FePS (P21/c) by r²SCAN => volume per atom 13.0 A^3/atom
Bi4AuCu2La3 (I-42d) by GGA-PBE => volume per atom 26.9 A^3/atom